Simulation summary

With DFT-r2SCAN, we obtain for the 193Ir Mössbauer spectrum of V6IrGe (space group Pm-3) an isomer shift against Ir metal (Ir) of 2.44 mm/s and a quadrupole splitting (Ir) of 0.00 mm/s.
With DFT-r2SCAN, we obtain for the 193Ir Mössbauer parameters of monoclinic SrIrO3 (space group C2/c) an isomer shift against Ir metal (Ir) of -0.80 mm/s.
Calculations on the 193Ir Mössbauer parameters of monoclinic Sr2Ir (space group C2/m) with DFT-r2SCAN yield an isomer shift against Ir metal (Ir) of 1.84 mm/s.
With DFT-r2SCAN, we obtain for the 193Ir Mössbauer parameters of tetragonal Mn2IrGa (space group P4/mmm) an isomer shift against Ir metal (Ir) of 0.27 mm/s.
Calculations on the 193Ir Mössbauer parameters of monoclinic La3IrIn (space group P21/m) with DFT-r2SCAN yield an isomer shift against Ir metal (Ir) of 2.94 mm/s.
With DFT-r2SCAN, we obtain for the 193Ir Mössbauer parameters of hexagonal Zr3RuIr2Ga3 (space group P-62m) an isomer shift against Ir metal (Ir) of 1.33 mm/s.
With DFT-r2SCAN, we obtain for the 193Ir Mössbauer parameters of orthorhombic Y3Ir2Al3 (space group Pnma) an isomer shift against Ir metal (Ir) of 1.48 mm/s.
Calculations on the 193Ir Mössbauer spectrum of Ca6IrPt (space group P-31c) with DFT-r2SCAN yield an isomer shift against Ir metal (Ir) of 2.75 mm/s.
Calculations on the 193Ir Mössbauer parameters of cubic Cr2Ir (space group Fd-3m) with DFT-r2SCAN yield an isomer shift against Ir metal (Ir) of 0.35 mm/s and a quadrupole splitting (Ir) of 0.00 mm/s.
Calculations on the 193Ir Mössbauer parameters of monoclinic La8CoRh2Ir (space group P2/m) with DFT-r2SCAN yield an isomer shift against Ir metal (Ir) of 3.66 mm/s.
Calculations on the 193Ir Mössbauer parameters of monoclinic Sc3IrSi3 (space group C2/m) with DFT-r2SCAN yield an isomer shift against Ir metal (Ir) of 0.37 mm/s.
Calculations on the 193Ir Mössbauer parameters of triclinic IrNb9S20 (space group P-1) with r2SCAN+rVV10 yield an isomer shift against Ir metal (Ir) of -1.07 mm/s.